1. Na3CdIn3Br8 [R-3m]: r²SCAN+rVV10 band centre from the valence band top (filled shells, Br 4p) -2.42 eV
2. FeRhCu [P4/nmm]: DFT (r2SCAN) absorption of a small sphere in water (400 to 700 nm) 13 μm²/μm³, absorption of a small sphere in water (700 to 1350 nm) 3.6 μm²/μm³
3. orthorhombic SrAg2Ga6 [Immm]: DFT (r2SCAN) states at the Fermi level 0.32 per eV per atom
4. ScIn(PO4)2 [I-4m2]: DFT (r2SCAN) mean Bader charge (Sc) 2.21 e, mean Bader charge (In) 2.17 e, mean Bader charge (P) 3.88 e, mean Bader charge (O) -1.52 e